Formula; Symmetry; Case; Theory; Result
Na3GaAs2; Ibam; light: sun, lifetime: 1, gap: G0W0, bands: semilocal; AMSET (on r²SCAN's bands); "electron mobility in the cell 25.7 cm²/(V s); hole mobility in the cell 7.2 cm²/(V s)"
Cu2MgO4; I41/amd; -; r2SCAN; net magnetic moment μ 0.00 Bohr magnetons per atom